Relaxed structures from a DFT study of the reaction AsH2C(CH3)3(g) → AsHC(CH3)3* + H* (dissociative adsorption; AsHC(CH3)3 goes to the Si atom and H to the Ge atom) at the two atoms of one dimer (bare Si and bare Ge) on clean Si(001)-2×1

They can include metastable forms and reference structures, such as a clean host or a free molecule. Learned potentials proposed many of the starting structures, and made any amorphous part.

A slab (AsC4GeH43Si111), relaxed in r2SCAN+rVV10 with the first 64 atoms held:
160
Lattice="15.3748 0 0 0 15.3748 0 0 0 27.5" pbc="T T F"
H 1.922 0.789 6
H 5.766 0.789 6
H 9.609 0.789 6
H 13.453 0.789 6
H 1.922 3.055 6
H 5.766 3.055 6
H 9.609 3.055 6
H 13.453 3.055 6
H 1.922 4.633 6
H 5.766 4.633 6
H 9.609 4.633 6
H 13.453 4.633 6
H 1.922 6.899 6
H 5.766 6.899 6
H 9.609 6.899 6
H 13.453 6.899 6
H 1.922 8.476 6
H 5.766 8.476 6
H 9.609 8.476 6
H 13.453 8.476 6
H 1.922 10.742 6
H 5.766 10.742 6
H 9.609 10.742 6
H 13.453 10.742 6
H 1.922 12.32 6
H 5.766 12.32 6
H 9.609 12.32 6
H 13.453 12.32 6
H 1.922 14.586 6
H 5.766 14.586 6
H 9.609 14.586 6
H 13.453 14.586 6
Si 1.922 1.922 6.968
Si 5.766 1.922 6.968
Si 9.609 1.922 6.968
Si 13.453 1.922 6.968
Si 1.922 5.766 6.968
Si 5.766 5.766 6.968
Si 9.609 5.766 6.968
Si 13.453 5.766 6.968
Si 1.922 9.609 6.968
Si 5.766 9.609 6.968
Si 9.609 9.609 6.968
Si 13.453 9.609 6.968
Si 1.922 13.453 6.968
Si 5.766 13.453 6.968
Si 9.609 13.453 6.968
Si 13.453 13.453 6.968
Si 0 1.922 8.327
Si 3.844 1.922 8.327
Si 7.687 1.922 8.327
Si 11.531 1.922 8.327
Si 0 5.766 8.327
Si 3.844 5.766 8.327
Si 7.687 5.766 8.327
Si 11.531 5.766 8.327
Si 0 9.609 8.327
Si 3.844 9.609 8.327
Si 7.687 9.609 8.327
Si 11.531 9.609 8.327
Si 0 13.453 8.327
Si 3.844 13.453 8.327
Si 7.687 13.453 8.327
Si 11.531 13.453 8.327
Si 3.891 0 9.674
Si 7.648 0 9.675
Si 11.568 0 9.692
Si 15.339 0 9.694
Si 3.88 3.842 9.69
Si 7.651 3.842 9.692
Si 11.567 3.845 9.678
Si 15.327 3.844 9.674
Si 3.893 7.687 9.671
Si 7.65 7.687 9.676
Si 11.566 7.687 9.695
Si 15.336 7.687 9.695
Si 3.88 11.533 9.69
Si 7.651 11.533 9.692
Si 11.567 11.53 9.678
Si 15.327 11.531 9.674
Si 1.941 0 10.941
Si 9.597 0 10.944
Si 1.905 3.841 10.934
Si 1.943 7.688 10.933
Si 1.905 11.533 10.934
Si 9.618 11.527 10.95
Si 9.618 3.848 10.95
Si 9.596 7.687 10.95
Si 5.769 0 11.125
Si 13.448 3.845 11.126
Si 5.769 7.687 11.122
Si 13.448 11.53 11.126
Si 13.454 0 11.157
Si 5.764 3.841 11.152
Si 13.45 7.687 11.161
Si 5.764 11.533 11.152
Si 1.923 1.923 12.267
Si 9.611 1.921 12.271
Si 1.932 5.764 12.256
Si 9.615 5.764 12.277
Si 1.932 9.611 12.257
Si 9.615 9.611 12.276
Si 1.923 13.451 12.266
Si 9.611 13.453 12.272
Si 5.772 1.908 12.548
Si 13.451 1.936 12.549
Si 5.775 5.774 12.54
Si 5.776 9.6 12.54
Si 13.451 13.439 12.55
Si 5.772 13.467 12.548
Si 13.446 5.751 12.555
Si 13.445 9.624 12.555
Si 3.743 1.809 13.798
Si 7.798 1.812 13.806
Si 0.105 2.034 13.8
Si 11.427 2.031 13.806
Si 11.407 5.643 13.789
Si 0.115 5.65 13.782
Si 3.748 5.879 13.793
Si 7.79 5.892 13.803
Si 3.748 9.498 13.793
Si 7.791 9.482 13.803
Si 0.114 9.725 13.783
Si 11.406 9.733 13.789
Si 0.106 13.338 13.8
Si 11.427 13.344 13.807
Si 3.743 13.566 13.798
Si 7.797 13.562 13.806
Si 0.978 -0.001 14.531
Si 10.551 0 14.532
Si 2.873 3.846 14.528
Si 8.666 3.856 14.52
Si 0.991 7.687 14.509
Si 2.872 11.53 14.528
Si 8.666 11.519 14.52
Ge 10.667 7.688 14.828
Si 3.202 0.001 15.256
Si 8.33 0 15.264
Si 0.647 3.848 15.252
Si 10.887 3.843 15.251
Si 3.209 7.688 15.253
Si 8.229 7.687 15.319
Si 0.646 11.525 15.255
Si 10.887 11.533 15.252
H 13.827 6.411 16.182
H 13.821 8.978 16.184
As 11.358 7.688 17.217
C 13.886 6.435 17.273
C 13.88 8.953 17.276
H 14.947 6.414 17.545
H 14.94 8.98 17.548
H 13.426 5.521 17.656
H 13.414 9.864 17.659
C 13.24 7.692 17.842
H 10.733 6.534 17.948
H 10.726 8.836 17.951
C 13.254 7.691 19.365
H 14.294 7.694 19.707
H 12.773 6.801 19.775
H 12.766 8.576 19.777
